Computed values

When F6 Ga1 Na1 Sn1 (P3) is calculated with r²SCAN+rVV10, the volume is 13.0 Å³ per atom.